- ScRhAs (Pnma, orthorhombic): DFT (r2SCAN) average interband ε₂ between 800 and 2500 nm 18
- ScPd8Sn2 (Immm, orthorhombic): DFT (r2SCAN) average interband ε₂ between 800 and 2500 nm 30